First-principles data

## amorphous InGaZnO4 with a low mass density of 5.53 g cm⁻³, Ga atom (bonded to 4 O; 3.42 Å from the defect) (the lower in coupling of 2 such) at interstitial H (charge +1; as a hydroxyl; nearest metals Ga at 2.3 Å, Zn at 2.6 Å, Zn at 2.7 Å, Ga at 2.9 Å and In at 3.1 Å)
r2SCAN results
remark: such values missed their lab check; a learned potential made the glass
C_Q (e²qQ/h) of ⁷¹Ga: -12.9 MHz
asymmetry parameter η of the electric field gradient tensor: 0.76